Simulation summary

rev-vdW-DF2 run on PtZrS₂Se₂ [Pm] finished: volume = 21.8 Å³ per atom